Within rev-vdW-DF2 on r²SCAN+rVV10 geometries, Ir adatom on free-standing DV-graphene with 4 rim C atoms exchanged for O (remark: the same calculation in r2SCAN+rVV10 missed its lab check; a lower state that displaces an atom of the sheet isn't counted) is found to have a binding energy (at its deepest site, against the free atom, positive if bound) of 2.99 eV and an energy relative to an adatom on the pristine sheet (at its deepest site) of -1.49 eV.
Within RPBE, pseudomorphic Ru/Ni(100) (remark: the same calculation in r2SCAN+rVV10 missed its lab check on wetting; the program warned about an electronic state) is found to have an energy per atom to bury the first monolayer under the substrate's top layer of -0.12 eV.
Within r2SCAN, a Ga atom (bonded to 5 O at 1.84 to 2.14 Å) in a-InGaO (In:Ga = 1:1) (quenched sample no. 4, free of defects) (remark: such values missed their lab check; a learned potential made the glass) is found to have a quadrupole coupling C_Q of ⁷¹Ga of -12.9 MHz and a field-gradient asymmetry η of 0.26.
carbon replacing one titanium atom 1.3 Å below the silicon-terminated (021) face of C49-TiSi2 (axes a < c < b, C relaxes off the site) was studied in r²SCAN+rVV10 on rescaled rev-vdW-DF2 geometries (remark: the same calculation in rev-vdW-DF2 missed its lab check on pure metals; the real surface would probably be partly covered by its own adatoms), where its substitution energy (C taken from gaseous CH4 minus 2 H2, Ti returned to solid Ti) equals 5.15 eV and its segregation energy (from the like site 4.5 Å deep, negative if this site is favored) equals -0.77 eV.
rs-MgO (stress-free, space group Fm-3m, pseudocubic axes a ≤ b ≤ c) was studied in LDA (remark: the same calculation in r2SCAN+rVV10 missed its lab check), where its soft-mode frequency along a equals 414 cm-1, its soft-mode frequency along b equals 414 cm-1, its soft-mode frequency along c equals 414 cm-1, its soft-mode share of the ionic permittivity along a equals 1, its soft-mode share of the ionic permittivity along b equals 1 and its soft-mode share of the ionic permittivity along c equals 1.
Within B2GP-PLYP-D3(BJ)//ωB97X-D3(BJ), the gas-phase ion-pair formation e⁻ + Ir(cod) → Ir⁻ + cod⁺ + e⁻ (cod: 1,5-cyclooctadiene) (remark: not checked against measurements) is found to have a thermochemical threshold energy at 0 K of 10.54 eV.
Within r²SCAN+rVV10, a free-standing (011) film of 8 cation layers cut from polar orthorhombic (Pca21) HfO2 (polar axis c, with 2 × (O replaced by 2 F) on each face per 37 Å² cell) (remark: not checked against measurements) is found to have an effective coordination number in cation layer 1 (counted from the polarization's positive face) of 5.6, an effective coordination number in cation layer 2 (counted from the polarization's positive face) of 6.9, an effective coordination number in cation layer 3 (counted from the polarization's positive face) of 6.5, an effective coordination number in cation layer 4 (counted from the polarization's positive face) of 6.5, an effective coordination number in cation layer 5 (counted from the polarization's positive face) of 6.5 and an effective coordination number in cation layer 6 (counted from the polarization's positive face) of 6.6.
Within optB88-vdW//rev-vdW-DF2, Si-terminated CoSi2(111) with an adlayer of SiCl (slab cell with a surface area of 1.12 nm²) (remark: not checked against measurements; the surface itself rearranges) is found to have a mean formation energy per adsorbate (11.7 per nm², against SiH4(g), HCl(g) and H2(g)) of -0.76 eV.